compound  space group  method  remark  energy of mixing from SnGe2Si5 and SnC2Si5 in the Cm structure [meV/atom]
SnGeCSi5  Cm  DFT-PBEsol  doubtful: the cell and its end members may not have kept one structure  139.6